Simulation summary

The (11-22) surface plane of ZnGeTe2 (No. 156) was studied in r²SCAN+rVV10, where its surface formation energy equals 0.46 J/m^2.
Within DFT-r2SCAN, the (01-15) surface plane of Ba2Mg2Pd3Ag12 (No. 166) is found to have a surface formation energy of 0.91 J/m^2.
Within r²SCAN+rVV10, the (041) surface plane of SrPb2Bi (No. 63) is found to have a surface formation energy of 0.38 J/m^2.
Within r²SCAN+rVV10, the (201) surface plane of Y2BeTe4 (No. 62) (remark: may be polar) is found to have a surface formation energy of 0.60 J/m^2.